Compound & Symmetry & Method & Result \\
\hline
La3Ni2Si3 & No. 63 & DFT (r2SCAN) & cell volume per atom 21.1 Å3/atom \\
CrTiSbO6 & No. 102 & hybrid DFT (HSE06) & thermal-conductivity-weighted median phonon mean free path at 300 K from HSE06 BTE calculations 98.5 nm; τ_4ph⁻¹/τ_tot⁻¹ for heat-carrying phonons at T = 300 K (HSE06, Boltzmann equation) 2.7 % \\
SmPdAl & Pnma & DFT (r2SCAN) & shear elastic modulus 32 GPa; Young's modulus (Y) 85 GPa \\
TlYP2Se6 & No. 4 & Boltzmann equation in r2SCAN & wave-like tunneling fraction of the lattice thermal conductivity at 300 K from the Boltzmann transport equation with r2SCAN 20.95 %; κL,max/κL,min at 300 K (r2SCAN, BTE) 2.05; smallest principal value of the lattice thermal conductivity tensor at 300 K calculated with the r²SCAN functional 0.307 W/m·K; average frequency-normalised phonon linewidth at 300 K (Boltzmann transport, r2SCAN) 2.85 %; direction-averaged lattice contribution to the thermal conductivity at 300 K from Boltzmann transport theory at the r2SCAN level 0.51 W/m·K \\
ZnInAlS4 & I-4 & DFT (r2SCAN) & shear elastic modulus 25 GPa; Young's modulus (Y) 63 GPa \\
CsCl-type MgRh & Pm-3m & Meep, on r2SCAN & extinction ratio of the wire grid at 193 nm 6.9 dB; transmittance of the wire-grid polariser at a wavelength of 193 nm 20 % \\
Nb2CuSi2(20-1) surface & No. 12 & r2SCAN+rVV10 & work function φ 4.53 eV \\
NbBe2 & No. 194 & r2SCAN+rVV10 & net transport spin polarization along the majority-spin direction 0.00 %; Fermi velocity (RMS average) 3.43 10⁵ m/s; smallest principal plasma frequency 3.14 eV; ρλ product 16.6 10⁻¹⁶ Ω m²; ρ0λ along the optimal transport axis 14.3 10⁻¹⁶ Ω m²; ρλ along the worst axis 18.0 10⁻¹⁶ Ω m² \\